DFT results

α-Al$_2$O$_3$(0001), initially bare, with O replaced by 2 F at 7.3 per nm², recoil ejection of AlF from the surface, outward normal recoil of the entire AlF group, E = 8.51 eV (1 Al-O + 2 Al-F bonds to the substrate, Al depth 0.88 Å from the topmost atom), 1.37 nm² lateral cell, 0 K, 1 trajectory, ejected fragment = kicked atoms + ligands carried along − any that split off; r²SCAN molecular dynamics; maximum restoring force on the departing fragment 4.92 eV/Å; rise of the leaving fragment at the point of greatest force pulling it back 1.10 angstrom
amorphous HfO$_2$ with 6.7 OH per nm², then with OH replaced by Cl at 5.0 per nm², recoil ejection of HfCl from the surface, outward normal recoil of the entire HfCl group, E = 13.25 eV (3 Hf-O + 2 Hf-Cl bonds to the substrate, Hf depth 2.36 Å from the topmost atom), 1.19 nm² lateral cell, 0 K, 1 trajectory, ejected fragment = kicked atoms + ligands carried along − any that split off; r²SCAN molecular dynamics (remark: may be off, as the trajectory didn't conserve energy well; a learned potential made the glass); maximum restoring force on the departing fragment 7.22 eV/Å; rise of the leaving fragment at the point of greatest force pulling it back 1.04 angstrom
OH-bearing amorphous SiO$_2$ in reconstructed form, with HF added at 0.7 per nm², recoil ejection of Si(OH)2 from the surface, 16.64 eV recoil of Si(OH)$_2$ as a whole along the outward surface normal, 2 Si-O bonds to the surface, Si 2.52 Å below the highest atom, 1.45 nm² cell, 0 K, single trajectory, departing fragment = kicked atoms plus any ligands still attached, minus any atoms that broke away; r²SCAN molecular dynamics (remark: a learned potential made the glass); maximum restoring force on the departing fragment 6.76 eV/Å; rise of the leaving fragment at the point of greatest force pulling it back 1.00 angstrom